Simulation summary

1. InPtTa (F4̄3m): MS2 electron effective mass 0.33 mₑ
2. MgBaTe₂ (R3̄m): WC electron effective mass 0.39 mₑ
3. MgBe2ZnSe2S2 (P2): r2SCAN+D3(BJ)-ATM electron effective mass 0.40 mₑ
4. GaIn₃Ag₄O₈ (P3̄m1): r2SCAN meta-GGA electron effective mass 0.32 mₑ
5. RbSnInBr2Cl4 (C2): HSE06 hybrid DFT electron effective mass 0.98 mₑ
6. Zn₆CdSe₇ (R3m): r2SCAN meta-GGA electron effective mass 0.12 mₑ
7. ZnCdMg₂Se₄ (P4̄m2): DFT-LDA electron effective mass 0.12 mₑ
8. Sc₄SnSe₇ (P3̄m1): LDA (VWN) electron effective mass 1.06 mₑ
9. BaSrSn2S6 (Amm2): mTASK electron effective mass 0.24 mₑ
10. TlKSrO₂ (C2/m): rVV10 electron effective mass 0.57 mₑ
11. LiNa₂Sb (P6₃/mmc): DFT (PBEsol) electron effective mass 0.11 mₑ
12. BeKSb (P6₃/mmc): mBJ electron effective mass 0.53 mₑ